Calculated properties

H/Si(100)-(2×1) (two H per dimer, one on each atom), one impact of a neutral 50 eV Ar atom, incident along the normal, aimed at a point 0.1 Å from the middle of the widest gap between the top atoms, on a line that passes 1.91 Å from Si 1.2 Å below the top and 0.15 Å from Si 2.5 Å below the top, slab at 0 K, depth below the host's uppermost atom (above it counts as negative) by r2SCAN molecular dynamics (remark: one trajectory, not a mean) → kinetic energy (KE) of the bombarding particle after 26.9 fs 26.35 eV, kinetic energy (KE) of the bombarding particle after 29.2 fs 12.32 eV, kinetic energy (KE) of the bombarding particle after 120.6 fs 0.22 eV, kinetic energy (KE) of the bombarding particle after 246 fs 0.06 eV, kinetic energy (KE) of the bombarding particle after 413.2 fs 0.06 eV, kinetic energy (KE) of the bombarding particle after 538.6 fs 0.02 eV
CH3CH2CH2* dissociation to CH3CH2CH* + H* on the (110) face of Al-terminated D0₂₃ (ZrAl3-type) ZrAl3 by harmonic transition-state theory on optB88-vdW//rev-vdW-DF2 (remark: the same calculation in rev-vdW-DF2 missed its lab check on barriers) → log10 of the forward rate coefficient in s⁻¹ at 200 °C -0.2, log10 of the forward rate coefficient in s⁻¹ at 300 °C 2.0, log10 of the forward rate coefficient in s⁻¹ at 400 °C 3.6, log10(k_rev/s⁻¹) at 300 °C, per site at unit coverages 0.3
rock-salt MgO, B_Mg-Ti_Mg pair, charge +1, C1 symmetry, local vibrational mode: the 2nd highest of 4 by HSE06 at r2SCAN's lattice (remark: its lab check passed, but had no case like this) → harmonic wavenumber ν̃ 1174 1/cm
β-Ga2O3 (space group C2/m), Ca on Ga's site next to interstitial Li, in its lowest form at each charge by HSEsol (remark: not checked against measurements) → P_min (q = 0), lowest principal value of the elastic dipole tensor Pij (P > 0 for expansion) 12.6 eV, second-largest principal component of the elastic dipole tensor for charge state 0 (positive if the defect expands the lattice) 21.8 eV, maximum eigenvalue of the elastic dipole tensor Pij for q = 0 (positive = expansive) 26.4 eV
orthorhombic Hf0.5Zr0.5O2 between TiN(111) electrodes, O atom (bonded to 1 Zr at 2.02 Å and 3 Ti at 2.07 to 2.12 Å; 2.9 Å from the defect's centre; 1.1 Å outside the electrode's outer plane that the polarization points towards) at Cl on O's site (1.6 Å into the orthorhombic Hf0.5Zr0.5O2 from the electrode's outer plane that the polarization points towards) in a stack by PBEsol ΔSCF on r2SCAN geometries (remark: atoms' shifts narrowly missed their lab check; one small model of the interface; includes a wider rearrangement of the stack; atoms move off their sites; the stack's own moments are left out) → change in the same atom's O 1s binding energy on introducing the defect 0.25 eV, initial-state component of the O 1s CLS vs. the same atom in the defect-free cell 0.13 eV, final-state contribution to the O 1s core-level shift relative to the same atom without the defect 0.12 eV
antipolar orthorhombic (Pbca) HfO2 with In on 6.25% of the cation sites and compensating vacancies on 1.56% of the O sites, clamped to the polar phase's (001) plane at 0% biaxial strain, in its own lowest orientation, one quasi-random Hf30In2O63 cell by HSE06 on r2SCAN+rVV10 geometries (remark: not checked against measurements) → computed band gap Eg (counting any defect levels) 5.30 eV
amorphous InGaZnO4 with a surface OH density of 6.9 nm⁻², band of the symmetric Si-Cl stretch of Cl bonded to Si (the 2nd highest in wavenumber of 3 such; one mode per cell) at the reacting site after the step O-H* + Si2Cl6 → O-Si(SiCl3)Cl2* + HCl (SiCl3 = trichlorosilyl), cell area 1.2 nm² by DFT-PBEsol (remark: such values missed their lab check in r2SCAN+rVV10; one small patch, and a learned potential made the glass; the product may have lower forms) → band position (harmonic approximation) 438 1/cm
cubic CuI (space group F-43m, cubic), fully relaxed (111)[1-10] shear deformation by DFT-r2SCAN (remark: on a k-mesh that may miss the band edges) → computed band gap at 17.5% shear strain 1.58 eV, computed band gap at 21% shear strain 1.59 eV, computed band gap at 24.5% shear strain 1.60 eV, computed band gap at 28% shear strain 1.61 eV, computed band gap at 31.5% shear strain 1.54 eV, computed band gap at 35% shear strain 1.40 eV
CH3 adsorbed on Ir(211) precovered with 1.6 acac per nm², 1.82 nm² cell, acac: acetylacetonate by rev-vdW-DF2 (remark: this method missed its lab check on clean surfaces; the layer has a lower arrangement that the search missed; the search may have missed a lower arrangement of the layer) → adsorption energy ΔE_ads (exothermic negative) -2.57 eV
second transition state in the aqueous oxidation of the Ge-Si bond of GeH(SiH3)(OH)-SiH3 (a cluster model of SiGe) by H2O2 with F⁻, 3 further explicit waters, etchant at 1 mol/L, its parts already together, multistep oxidation; at this point: 2 H transfers by B3LYP-D4/C-PCM → r(Ge–Si_leaving) 2.406 angstrom, modulus of the imaginary frequency ωi 404 1/cm
reaction Cu(hfac)2(g) + HCOOH(g) → Cu(s) + 2 Hhfac(g) + CO2(g), Hhfac: hexafluoroacetylacetone (enol), hfac: hexafluoroacetylacetonate by r2SCAN+rVV10//rev-vdW-DF2 (remark: this method missed its lab check, putting depositions too far uphill) → ΔE_rxn (electronic) -0.72 eV, ΔG at 200 °C with each gas at 1 bar -1.57 eV, ΔG at 300 °C with each gas at 1 bar -1.73 eV, ΔG at 400 °C with each gas at 1 bar -1.89 eV
Ga3AlP4 (space group P-43m), Zr on Al's site, an ordered alloy by DFT-HSE06 (remark: less sure for a partly filled d or f shell; this method missed its lab check) → (+1/0) charge transition level above the VBM 1.43 eV, (+1/0) charge transition level below the CBM 0.86 eV, (0/-1) charge transition level above the VBM 2.11 eV, (0/-1) charge transition level below the CBM 0.18 eV
cubic NiAl (space group Pm-3m, cubic), vacancy-mediated migration of antimony, starting from Sb_Ni + V_Ni, lowest-energy pair with Sb moved to the Al site by RPBE on r2SCAN geometries (remark: not checked against measurements; may not be converged with the cell's size; the host rearranges differently round the pair and the lone vacancy) → binding energy of the solute–vacancy pair (positive values mean binding) 0.56 eV
rutile SnO2 (space group P42/mnm), Al on Sn's site next to Sb on Sn's site, in its lowest form at each charge by DFT-HSE06 (remark: the supercell may bias an open shell's anisotropy; its two charges lie on unlike sites or axes; not checked against measurements) → defect level E(+1/0) − Ev, hydrostatic strain with ΔV/V₀ = -1.5% 0.417 eV, defect level E(+1/0) − Ev, hydrostatic strain with ΔV/V₀ = +1.5% 0.454 eV, thermodynamic transition level ε(+1/0) relative to the valence band maximum under -2% biaxial strain in the (001) plane 0.445 eV, thermodynamic transition level ε(+1/0) relative to the valence band maximum under +2% biaxial strain in the (001) plane 0.441 eV, ε(+1/0) − E_VBM for the lowest-energy orientation under [100] uniaxial stress at -1% strain 0.440 eV, ε(+1/0) − E_VBM for the lowest-energy orientation under [100] uniaxial stress at +1% strain 0.439 eV
clean AlN(0001)-(2×2) surface with Al adatoms, reaction NH2N(CH3)2(g) → NH2* + N(CH3)2* (dissociative adsorption; NH2 goes to the Al rest atom and N(CH3)2 to the Al adatom) at an adatom and the nearest rest atom (bare Al and bare Al), 1.00 nm² supercell by r2SCAN+rVV10 (remark: its k-points omit Γ, so the gap may be too wide) → computed electronic gap of the thin slab model with its surface states prior to the reaction step 1.51 eV, computed thin-slab band gap including surface states at the transition state 0.39 eV, computed band gap of the thin slab with adsorbed products (surface states included) 0.89 eV
amorphous InGaZnO_x (In/Ga/Zn molar ratio 3/1/1), O atom (bonded to 1 In, 1 Ga and 1 Zn; 3.06 Å from the defect) at an O vacancy (charge 0; the missing O was bonded to 2 In and 1 Ga; nearest metals In at 1.6 Å, Ga at 1.7 Å, In at 2.2 Å, In at 3.1 Å and Zn at 3.5 Å) by HSE06 on r2SCAN geometries (remark: such values missed their lab check; a learned potential made the glass) → nuclear quadrupole coupling constant C_Q of ¹⁷O 4.81 MHz